Computed values

Task: estimate the r2SCAN shifted to the HSE06 gap result for EuWO4 (space group I41/a).
Answer: no(589 nm) 2.02 and refractive index along the c axis at 589 nm 2.54

Q: What does r2SCAN shifted to the HSE06 gap give for YScSi2O7 (space group C2)?
A: The refractive index (589 nm, 4° from c) is 1.72, the refractive index for 589 nm light polarised parallel to the b-axis is 1.77 and the index of refraction at 589 nm approximately perpendicular to the bc-plane is 1.78.

Q: What does r2SCAN shifted to the HSE06 gap give for α-uranophane (CaU2Si2O10(OH)2·5H2O)?
A: The principal refractive index at 589 nm (4° from a) is 1.69, the refractive index for 589 nm light polarised parallel to the b-axis is 1.70 and the RI at 589 nm (close to the ab-plane normal) is 1.75.

Q: What does r2SCAN+rVV10 shifted to the HSE06 gap give for Tl3Ca2UTe6 (space group C2/m)?
A: The principal refractive index at 589 nm (33° from a) is 2.79, the RI at 589 nm (vibration direction 32° from b) is 2.87 and the RI at 589 nm (close to the ab-plane normal) is 3.32.

Task: estimate the r2SCAN+rVV10 shifted to the HSE06 gap result for BaSrZnSe3 (space group Pnma).
Answer: a-axis refractive index at 589 nm 2.49, refractive index for 589 nm light polarised parallel to the b-axis 2.53 and refractive index along the c axis at 589 nm 2.50

Q: What does r2SCAN shifted to the HSE06 gap with spin–orbit coupling give for Tl6I5Br (space group C2/m)?
A: The principal refractive index at 589 nm (41° from a) is 2.75, the refractive index (589 nm, 21° from c) is 2.76 and the refractive index for 589 nm light polarised parallel to the b-axis is 2.77.

Q: What does r2SCAN shifted to the HSE06 gap give for MgInAlF6 (space group P312)?
A: The no(589 nm) is 1.58 and the refractive index along the c axis at 589 nm is 1.55.

Task: estimate the r2SCAN+rVV10 shifted to the HSE06 gap result for Sr2AcPaAs4 (space group P2/m).
Answer: refractive index (589 nm, 34° from c) 3.31, principal refractive index at 589 nm (15° from a) 3.35 and refractive index for 589 nm light polarised parallel to the b-axis 3.60